First-principles data

Crystal	Symmetry	Functional	Remark	Result
C<sub>4</sub>H<sub>10</sub>O	P1, triclinic	HSE06	-	calculated least direct gap 7.68 eV; calculated band gap with spin-orbit coupling 7.68 eV
NiMn3Cl8	C222	r2SCAN+U	-	calculated least direct gap 2.81 eV
HoAgSe2	P212121	HSE06	4f levels left out	calculated least direct gap 2.02 eV
MnPd<sub>3</sub>O<sub>8</sub>	R-3m, rhombohedral	r2SCAN	-	calculated least direct gap 1.84 eV